Task: estimate the r²SCAN result for Al3Sc (Pm-3m) (L12 structure, under a constant hydrostatic pressure of 8 GPa, in tension along [100], other stresses relaxed, stress and strain counted from the hydrostatic state) (remark: past the first instability in r2SCAN).
Answer: length of the most stretched Al–Al bond at 17.5% tensile strain 3.038 angstrom, length of the most stretched Al–Al bond at 20% tensile strain 3.073 angstrom, length of the most stretched Al–Al bond at 22.5% tensile strain 3.109 angstrom, length of the most stretched Al–Al bond at 25% tensile strain 3.146 angstrom, length of the most stretched Al–Al bond at 27.5% tensile strain 3.181 angstrom and length of the most stretched Al–Al bond at 30% tensile strain 3.218 angstrom